Simulation summary

Compound, Symmetry, Method, Debye temperature from elastic constants [K]
Rb2CaCl2I2, "I4/mmm, #139", LDA, 164.9
In3AlSb3As, "Cm, #8", GGA-PBEsol, 219.9
Zn5MgS6, C2/m, GGA-PBEsol, 387.3
CsCaSbBr6, "P312, #149", LDA, 88.18
BiNbO4, "C2/c, #15", LC-ωPBE, 354.3
Zn2BiS, "R-3m, #166", GGA-PBEsol, 229.3
Sn4Pb2SiC, "I-4, #82", SevenNet-l3i5 (machine-learned potential), 116.8
NiAuAl2, "R3m, #160", GGA-PBEsol, 288.7
Zr2MoPd, "P4/mmm, #123", GGA-PBEsol, 306.5
Ba2Sr3Pd, Immm, HSE06, 138.4
Sc4PAsBi2, "P2/m, #10", PET-OMat-S (machine-learned potential), 252.9
GaAl4As2N3, C2, PET-OMAD-S (machine-learned potential), 562.3